DFT results

At the rev-vdW-DF2 level, B at a subsurface interstitial site of FM Ni(111) (2.1 boron atoms per nm², in the most stable of the sites lying 2.15 to 4.3 Å under the surface) shows a height of B above the clean surface's top atoms of -2.94 Å, a distance from B to the nearest Ni of 1.89 Å, a Bader charge of B of 0.07 e and a change in the slab's magnetic moment of -2.2 μB.